2H-zinc selenide, (10-10) slab, 3.4 Å thin film; DFT-PBEsol; avg. NN distance r_NN 2.367 Å; vertical distance between the film's topmost and bottommost nuclei 1.684 Å; shortest interatomic distance 2.367 Å
MgCdZn₂Te₄ [Cm], (010) slab, 4.4 Å thin film; DFT-PBEsol; avg. NN distance r_NN 2.609 Å; vertical distance between the film's topmost and bottommost nuclei 2.896 Å; shortest interatomic distance 2.553 Å
CoCu [P-6m2], (11-20) slab, 6.2 Å thin film; DFT-PBE; avg. NN distance r_NN 2.395 Å; vertical distance between the film's topmost and bottommost nuclei 5.004 Å; shortest interatomic distance 2.313 Å
lead tetrafluoride [I4/mmm], two-dimensional crystal, 2 ML; r²SCAN+D3(BJ); avg. NN distance r_NN 2.036 Å; thickness excluding van der Waals radii 7.818 Å; mean interlayer d-spacing 3.931 Å
NbRh, (110)-oriented slab, around 8 angstroms thick, outermost rhodium swapped out for copper; DFT-PBEsol; avg. NN distance r_NN 2.641 Å; thickness excluding van der Waals radii 5.704 Å; distance from a substituted site to the nearest host atom in the film 2.656 Å
CuSnO₂ [P4mm], two-dimensional crystal, 2 ML; PBE+D3(BJ); avg. NN distance r_NN 2.025 Å; thickness excluding van der Waals radii 5.893 Å; mean interlayer d-spacing 4.339 Å
ScGaO₃ [C2/m], (100) slab, 6.3 Å thin film; DFT-PBE; avg. NN distance r_NN 1.901 Å; vertical distance between the film's topmost and bottommost nuclei 4.201 Å; shortest interatomic distance 1.853 Å
MgCdZnTe₃ [P6₃mc], (10-10) slab, 3.9 Å thin film; DFT-PBEsol; avg. NN distance r_NN 2.654 Å; vertical distance between the film's topmost and bottommost nuclei 2.094 Å; shortest interatomic distance 2.563 Å
AgCu, (001)-oriented slab, around 9 angstroms thick, outermost silver swapped out for nickel; DFT-PBEsol; avg. NN distance r_NN 2.478 Å; thickness excluding van der Waals radii 6.281 Å; distance from a substituted site to the nearest host atom in the film 2.391 Å
MgAl [Fd-3m], (001) surface, 8.5 Å film; DFT-PBEsol; avg. NN distance r_NN 2.869 Å; vertical distance between the film's topmost and bottommost nuclei 6.628 Å; shortest interatomic distance 2.788 Å
bismuth oxyselenide [I4/mmm], (101) slab, 11.1 Å thin film; DFT-PBEsol; avg. NN distance r_NN 2.359 Å; vertical distance between the film's topmost and bottommost nuclei 9.620 Å; shortest interatomic distance 2.163 Å
Zr3RuW2Si3 [Amm2], (010) surface, 18.3 Å film; DFT-PBE; avg. NN distance r_NN 2.599 Å; vertical distance between the film's topmost and bottommost nuclei 16.83 Å; shortest interatomic distance 2.449 Å
In₂AlP₂Sb [Imm2], (010) slab, 6.3 Å thin film; DFT-PBEsol; avg. NN distance r_NN 2.529 Å; vertical distance between the film's topmost and bottommost nuclei 4.965 Å; shortest interatomic distance 2.404 Å
3C-aluminum nitride, (110) slab, 12.4 Å thin film; DFT-r2SCAN; avg. NN distance r_NN 1.853 Å; vertical distance between the film's topmost and bottommost nuclei 10.77 Å; shortest interatomic distance 1.779 Å
NiFe [Cmmm], (010) slab, 5.4 Å thin film; DFT-PBE; avg. NN distance r_NN 2.484 Å; vertical distance between the film's topmost and bottommost nuclei 3.540 Å; shortest interatomic distance 2.471 Å
NiAs-type chromium monotelluride, (10-10) slab, 7.2 Å thin film; DFT-PBE; avg. NN distance r_NN 2.816 Å; vertical distance between the film's topmost and bottommost nuclei 5.942 Å; shortest interatomic distance 2.813 Å